First-principles data

Formula & Space group & System & Theory & Remark & Result \\
\hline
a-Al2O3 functionalized with OH at 7.2 groups/nm² & - & O atom (bonded to C, and to Al of the surface) of intact adsorbed HCOOH, θ = 0.90 nm⁻² & HSE06 ΔSCF on r2SCAN+rVV10 geometries & not checked against measurements; one small patch, and a learned potential made the glass; the surface is metastable, as it has a lower form; at best metastable, as a reacted form is lower & O 1s BE shift (reference: O attached to C in HCOOH vapor) 0.01 eV \\
cubic Si & Fd-3m & slip by 1/2[1-10] on (111), shuffle plane, p-type with a carrier density of 2×10²⁰ cm⁻³ & PBEsol on r2SCAN geometries & not checked against measurements & γus (normal and lateral relaxation) 1385 mJ/m² \\
a-InGaZnO4 functionalized with OH at 6.9 groups/nm² & - & surface O atom (bonded to H and In; donating an H bond to O; 0.4 Å above the adsorbate-free surface's top heavy atom) beside intact adsorbed SiMe2(NMe2)2, θ = 0.86 nm⁻² & r2SCAN ΔSCF on r2SCAN+rVV10 geometries & its lab check passed, but had no case like this; one small patch, and a learned potential made the glass; the surface is metastable, as it has a lower form; a bond of the surface opens & O 1s XPS binding energy referred to the vacuum level of the surface before adsorption and calibrated to a single measured peak 534.85 eV; O 1s binding energy shift relative to the substrate peak 0.30 eV; initial-state part of BE(O 1s) − BE(substrate O 1s) -0.80 eV; final-state term of ΔEB(O 1s) relative to the substrate peak 1.10 eV \\
zinc-blende GeSi & F-43m & substitutional arsenic on the germanium site (As_Ge), dopant-favourable growth limit, (Δμ_As, Δμ_Ge) = (-0.24, 0) eV with respect to the elements & r2SCAN with HSE06 band edges & not checked against measurements & defect formation energy ΔHD,q (q = +1, EF = EV) 0.03 eV; formation energy with the Fermi level at midgap 0.57 eV \\
aqueous cleavage of the Si-O bond of Si(OH)2-O in the ring Si(OH)2O(Si(OH)2O) (a cluster model of strained SiO2) by HF with H3O⁺ & - & 3 extra explicit H2O, [preassociated etchant] = 1 M, associative alternative to the lowest-energy path found & r2SCAN-D4/SMD//B3LYP-D4 & this method missed its lab check & activation free energy at 25 °C (largest rise from the reactants or any earlier minimum) 31.7 kJ mol⁻¹ \\
gas-phase reaction WOI3 → WI3 + O & - & - & r2SCAN-D4//PBE0-D3(BJ) & not checked against measurements & enthalpy of reaction at 298 K 699.5 kJ mol⁻¹ \\
CH2NC* → CH2* + CN* step on Si-terminated RhSi(011), MnP prototype, with b < a < c & - & - & optB88-vdW//rev-vdW-DF2 & not checked against measurements & reaction energy E_rxn, non-interacting separate adsorbates 0.09 eV \\
bare (110) facet of IrO2 & - & etch step Cl2(g) → 2 Cl (each on 1 Ir) (Cl2 breaking its Cl-Cl bond), 1.20 nm² slab cell & r2SCAN+rVV10 & the saddle may be that of another motion & Bader charge of the reacting Ir at the TS 1.70 e \\
4H-SiC & - & nitrogen–oxygen complex (N_i–O_i), 4H polytype, charge +1, Cs symmetry, local vibrational mode: the 3rd highest of 5 found about its light atoms, shared by the defect's N and O & r²SCAN & - & angle between the c axis and the displacement of the defect O atom 9 degrees \\
gas-phase reaction Al(CH3CH(CH3)O)(CH3)2 + Si(OOH)(OSiH3)3 → Al(OOSi(OSiH3)3)(CH3CH(CH3)O)(CH3) + CH4 & - & second reactant: a molecular model of a hydroperoxide; surface modeled: silica & r2SCAN-D4//ωB97X-D3(BJ) & not checked against measurements; another of the model's groups binds in the highest saddle, which may lie too low & activation enthalpy ΔH‡ at 298 K for the singlet pathway from isolated reactants -49.9 kJ mol⁻¹ \\
ring species CH2CH2CH2CH2CH2CH2 adsorbed on TiSi(210) with Si as the outermost layer (b axis shortest, a axis longest) & - & - & detailed balance with unit sticking on r2SCAN+rVV10//rev-vdW-DF2 & the same calculation in rev-vdW-DF2 missed its lab check on binding energies & log10 of the thermal desorption rate constant k_des in s⁻¹ at 200 °C 9.5; log10 of the thermal desorption rate constant k_des in s⁻¹ at 300 °C 10.5; log10 of the thermal desorption rate constant k_des in s⁻¹ at 400 °C 11.2 \\
reaction Zn(hfac)* → Zn* + hfac* on Ru(0001) & - & hfac: hexafluoroacetylacetonate & RPBE//rev-vdW-DF2 & the saddle has no imaginary mode on a rigid slab; an earlier saddle may be higher & activation energy from the adsorbed reactant 0.08 eV \\
(0001)-oriented GaN with an otherwise H-terminated surface and one Sc in place of the nearest top atom of the same kind that is not bound to the reacting site & - & reaction CH3* + H* → CH4(g) (recombinative desorption) at two neighbouring top atoms (Ga-CH3 and Ga-H), 75% H coverage of the top-layer atoms, lateral cell area 1.05 nm² & HSE06-D3(BJ)//r2SCAN+rVV10 & r2SCAN+rVV10 missed its lab check on barriers; the surface rearranged as it relaxed & barrier height 3.56 eV; Eb,rev referenced to the adsorbed products 0.55 eV \\
B2 PdBe & - & crystal structure from r2SCAN & HSE06 & the lattice has imaginary phonons at 295 K in one or more functionals & ρ₀λ product (constant mean free path approximation) 8.44 ×10⁻¹⁶ Ω m² \\
short-circuited Cr(111)/wurtzite Al0.75Sc0.25N(0001)/Cr(111) capacitor & - & monodomain layer 8 cation planes thick, lower-fraction cation ordered into zigzag chains, abrupt junctions, bcc Cr strained to be commensurate with the layer & r2SCAN+rVV10 & not checked against measurements & lower principal epitaxial strain of the electrode on the film (tensile positive) -7.1 %; principal strain ε_max of the electrode constrained to the film lattice (negative if compressive) -6.5 % \\
gas-phase dissociative electron attachment e⁻ + InH(NMe2) → In(NMe2)⁻ + H & - & - & PBE0-D3(BJ)//ωB97X-D3(BJ) & not checked against measurements & thermochemical threshold Eth(0 K) 0.82 eV \\
amorphous SiO2 with 4.1 OH per 100 Å² of surface & - & reaction [C5H9O2]* + Ru(EtCp)2 → EtCp* + [C5H9O2]Ru(EtCp) (Ru(EtCp)2 = bis(ethylcyclopentadienyl)ruthenium) at a full inhibitor layer of pivalic acid (bound by tBuCOOH + OH* → C5H9O2* + H2O; 2.8 per nm²), in-plane cell area 1.45 nm² & r2SCAN+rVV10 & not checked against measurements; from a constrained structure, not a true saddle; one patch of a glass that a learned potential made; the slab has a lower form & ETS − E(separated reactants) 4.06 eV; reaction barrier from the adsorbed state 4.72 eV \\
reaction Ir(CH2CHCH2)(CO)2* → Ir(CH2CHCH2)(CO)* + CO* on Si-terminated IrSi(011) (axes b < a < c) & - & - & RPBE//rev-vdW-DF2 & the barrier may be too low, as DFT didn't follow the whole path & activation energy from the adsorbed reactant 0.49 eV \\
aqueous reaction of water with the SiO2 model cluster SiF3-OSiH3 that breaks the Si–O bond & - & model with 3 extra explicit waters, reacting associatively in pure water & PBE0-D3(BJ)/SMD//B3LYP-D4 & this method missed its lab check & reactant-complex free energy at 25 °C, referenced to the free reactants 24.1 kJ mol⁻¹; G(TS1) − G(separated reactants) for Si–O formation at 25 °C 30.8 kJ mol⁻¹; free-energy difference at 25 °C (first intermediate, an adduct, minus separated reactants) 10.7 kJ mol⁻¹; Gibbs free energy of the second intermediate (adduct) relative to the separated reactants at 25 °C 4.5 kJ mol⁻¹; free energy of the third transition state (Si-O bond breaking with hydrogen transfer) with respect to the isolated reactants at 25 °C 31.8 kJ mol⁻¹; Gibbs free energy of the product complex relative to the separated reactants at 25 °C 13.1 kJ mol⁻¹ \\
gas-phase dissociative electron attachment e⁻ + SnH2Et → SnH2 + C2H5⁻ & - & - & PBE0-D3(BJ)//ωB97X-D3(BJ) & not checked against measurements & thermochemical threshold Eth(0 K) 1.95 eV \\
monoclinic HfO2 & P21/c & carbon–hydrogen complex (C_O–H_i), 3-fold Hf-coordinated O site, mean distance 2.08 Å, total magnetic moment 0 μB for q = +3 and 1 μB for q = +2, metastable configuration for q = +2 & r²SCAN & it has rearranged away from the named sites; one charge is never the lowest (negative U); the host also self-traps holes; such barriers missed their lab check, and real ones can be far lower & hole capture barrier Eb (classical, CCD, initial charge state q = +2) 1.70 eV \\
borosilicate glass (Si30B8O72 model, Si:B = 15:4) & - & reaction Si-O + H2O → Si-OH + H-O of one molecule with one Si-O bond, search over bonds of this kind, lowest result & PBE0-D3(BJ) on r2SCAN+rVV10 geometries & barely checked against measurements; the glass is a bond-switching model; probably about 0.2 eV too low, to judge by coupled cluster on molecules & transition state energy ETS (referenced to the free gas and pristine glass) 0.46 eV \\
N in place of O at the 180° domain wall on (010) in polar orthorhombic (Pca21) HfO2 & - & with the tetragonal pattern kept and the polar layers in register, charge -1, defect at (0.25, 0.75, 0.25) of the non-polar parent's cell, 3-fold O site, one defect per 106 Å² of wall & LDA on r2SCAN+rVV10 geometries & not checked against measurements; uncorrected for its images' field, which can attract the wall & binding energy of the defect to the domain wall, positive for attraction 0.148 eV; absolute energy difference between the two domains 0.003 eV \\
the reaction CH3NC(CH3)NCH* → CH3NC(CH3)NC* + H* on Ni(111) & - & - & harmonic transition-state theory on rev-vdW-DF2 & this method missed its lab check on barriers & log10(k1/s⁻¹), forward step, T = 200 °C 9.2; log10(k1/s⁻¹), forward step, T = 300 °C 9.9; log10(k1/s⁻¹), forward step, T = 400 °C 10.4; log10 kb (s⁻¹ per site, unit coverages) at 300 °C 5.8 \\